{"formula": "Y8CoNi8Bi7", "sg": "F-43m", "xc": "DFT (r2SCAN)", "ΔH_f [eV per atom]": -0.60}
{"formula": "PrNi₂Bi₂", "sg": "P4/nmm", "xc": "r2SCAN+rVV10", "average volume per atom [A^3/atom]": 21.4}
{"formula": "Lu₄InN₃", "sg": "P6₃/mmc", "xc": "DFT (r2SCAN)", "B_0 [GPa]": 133}
{"formula": "NbGeAs", "sg": "P4/nmm", "xc": "DFT (PBEsol)", "magnetization M [Bohr magnetons per atom]": 0.00}
{"formula": "Zr₂W₃Si₄", "sg": "Pnma", "xc": "DFT (r2SCAN)", "shear modulus of elasticity [GPa]": 105, "Young's modulus E [GPa]": 270}
{"formula": "CuTiO₃", "sg": "P1̄", "xc": "r2SCAN+U", "ΔH_f [eV per atom]": -2.27}
{"formula": "wurtzite MgTe", "sg": "P6₃mc", "xc": "DFT (r2SCAN)", "calculated density [g/cm^3]": 3.73, "decomposition energy ΔE_d (compound minus competing phases) [meV/atom]": -525, "crystal binding energy relative to isolated atoms [eV per atom]": 3.05, "lab value": "density = 3.85 g/cm³ (wurtzite); MgTe (phase not stated): cohesive energy = 571 kJ/mol (heats of formation)"}
{"formula": "TaW", "sg": "Cmmm", "case": "(010) surface", "xc": "DFT (r2SCAN)", "E_vac − E_F [eV]": 4.87}